Computed values

MoPt$_{3}$ in I4/mmm, #139; WC; mean density of states in a window of roughly ±0.2 eV centred on E$_{F}$ 0.773 states/eV per atom; average Fermi velocity 4.311 10⁵ m/s
W$_{2}$MoGeC$_{4}$ in P3m1, #156, lattice fixed to that of W$_{2}$MoSiC$_{4}$; DFT-HSE06 (remark: without LO-TO splitting); highest Γ-point phonon frequency 783 cm-1
Ti$_{4}$Al$_{3}$ in P6/mmm, #191; EAM (force field) (remark: doubtful: it relaxed to a cell whose proportions differ from the given one's by over 8%; without LO-TO splitting); highest Γ-point phonon frequency 410 cm-1
SrMgPd$_{2}$ in R$\bar{3}$m, #166; BLYP; formation energy per atom -0.78 eV/atom
PtTiCuAl in P42/mmc; optPBE-vdW; cell volume per atom 14.6 A^3/atom
LaInSe$_{2}$ in P2$_{1}$, #4; PET-MAD-S 1.6 (machine-learned potential); frequency of the lowest Γ-point optical mode (negative values denote imaginary frequencies) 10.04 cm-1
C40 vanadium disilicide in P6$_{4}$22, #181; RPA@r2SCAN; formation energy per atom -0.40 eV/atom; vs measured: formation enthalpy -125.6 kJ/mol (hexagonal)
W$_{2}$MoS$_{6}$ in Cm, #8, (001) biaxial strain, ε = +1.2%; PET-OMat-S+D3(BJ) (machine-learned potential) (remark: without LO-TO splitting); highest Γ-point phonon frequency 438 cm-1
Ru2GeGa in P4/mmm; r2SCAN+rVV10; mean density of states in a window of roughly ±0.2 eV centred on E$_{F}$ 0.521 states/eV per atom; average Fermi velocity 4.992 10⁵ m/s
ZnCd$_{3}$O$_{8}$ in R$\bar{3}$, #148; DFT-PBEsol; formation energy per atom -0.61 eV/atom
Lu$_{2}$N in I4$_{1}$/amd, #141; PET-OMat-S (machine-learned potential); frequency of the lowest Γ-point optical mode (negative values denote imaginary frequencies) 86.46 cm-1
gadolinium sulfofluoride in P4/nmm, #129; DFT-r2SCAN (remark: without LO-TO splitting); highest Γ-point phonon frequency 361 cm-1
KNa$_{2}$ZnH$_{5}$ in Immm, #71, (001) biaxial strain, ε = -0.5%; PET-MAD-S 1.6 (machine-learned potential); cell volume per atom 12.6 A^3/atom
Pb2Hg2S3Se in R-3m; DFT-PBEsol; formation energy per atom -0.30 eV/atom
BaCo$_{2}$SbAs in I4mm, #107; PBEsol+DMFT; calculated E$_{g}$ 0.00 eV
Cu$_{2}$PS$_{4}$ in I$\bar{4}$2m, #121, (001) biaxial strain, ε = -1.2%; DFT-PBEsol; mean density of states in a window of roughly ±0.2 eV centred on E$_{F}$ 0.820 states/eV per atom; ΔE vs. the undeformed cell 0.427 meV/atom; average in-plane stress (tensile positive) -0.333 GPa
zirconium trisulphide in P2$_{1}$/m, #11, +1.5% [010] uniaxial strain; r2SCAN+D3(BJ); distance from Zr to its farthest first-shell neighbor 2.719 Å; mean transverse strain ε$_{trans}$ -0.383 %
Cs$_{3}$RbS$_{2}$ in P$\bar{4}$m2, #115, at 0.5 GPa; DFT-HSE06; calculated min. direct gap 2.935 eV
L12 Pt$_{3}$Fe in Pm$\bar{3}$m, #221; PET-OMat-S (machine-learned potential); maximum phonon frequency at Γ (simulation cell) 205.7 cm-1
LiAg in Fd$\bar{3}$m, #227; DFT-HSE06; mean density of states in a window of roughly ±0.2 eV centred on E$_{F}$ 0.305 states/eV per atom
CaSnS$_{2}$ in P4/mmm, #123, (001) biaxial strain, ε = -1.5%; optB88-vdW; cell volume per atom 23.5 A^3/atom
CrCu$_{3}$ in Fm$\bar{3}$m, #225; MS-PBEl (remark: not the ground state); cell volume per atom 12.4 A^3/atom
HgCdZn$_{2}$Se$_{4}$ in Pmm2, #25; PET-OMat-S (machine-learned potential); VRH shear modulus G 19.66 GPa; Young's modulus E in the Hill approximation 51.96 GPa; isotropic Poisson ratio (VRH) 0.322; polycrystalline longitudinal elastic wave velocity v$_{l}$ 3.566 km/s; transverse sound velocity v$_{t}$ of the polycrystalline aggregate 1.829 km/s; elastic-constant Debye temperature T$_{D}$ 203.7 K
AlCdPt$_{2}$In$_{2}$ in P$\bar{4}$m2, #115, lattice fixed to that of MgCdPt$_{2}$In$_{2}$; DFT-r2SCAN; mean density of states in a window of roughly ±0.2 eV centred on E$_{F}$ 0.364 states/eV per atom